wurtzite MgTe | PBEsol | calculated bandgap: 2.39 eV [measured: band gap 3.49 eV (β, wurtzite, direct)]